Calculated properties

* Al2GaB2As5 (space group R3m), point defect Pb_{Ga}, substitution level 1/4: r2SCAN meta-GGA (remark: doubtful: the moment doesn't fit the electron count, so bands are partly filled on this k-mesh) total spin magnetic moment of the cell 0.556 μ_B, largest atomic spin magnetic moment 0.108 μ_B
* HfCu4Zn4 (space group I4/mmm), (100) surface, 8.4 Å film: DFT (PBEsol) (remark: doubtful) DOS near E_F (about ±0.2 eV) 0.341 states/eV per atom
* ordered Si0.5Ge0.5O2 (space group I-4): DFT (PBEsol) volume 15 A^3/atom
* Bi2Sb2Ga2Te9 (space group C2/m), two-dimensional crystal, 1L: HISS (remark: doubtful: this k-mesh is coarse for a metal) conduction band minimum below the vacuum level 4.5 eV